Q: What does r2SCAN+rVV10 give for a C atom (in C5H4; bonded to 2 C, and to 2 W of the surface) of the adsorbed product of the step C5H5* → C5H4* + H* (earlier: Cp is adsorbed alone) on pristine W(110) (surface coverage 0.88 nm⁻²) (remark: the product may have lower forms)?
A: The shortest C–C bond is 1.44 angstrom, the longest C–C bond length is 1.45 angstrom, the distance from C to the nearest surface W atom is 2.17 angstrom, the longest adsorbate–surface C–W bond is 2.37 angstrom and the z coordinate relative to the highest non-hydrogen atom of the slab without adsorbate is 1.8 angstrom.

Q: What does r2SCAN+rVV10 give for a C atom (bonded to 2 C and F) of intact adsorbed hexafluorobutadiene on clean AlN(10-10) (surface coverage 1.08 nm⁻²) (remark: at best metastable, as a reacted form is lower)?
A: The shortest C–C bond is 1.33 angstrom, the longest C–C bond length is 1.46 angstrom, the d_C-F is 1.45 angstrom and the z coordinate relative to the highest non-hydrogen atom of the slab without adsorbate is 2.4 angstrom.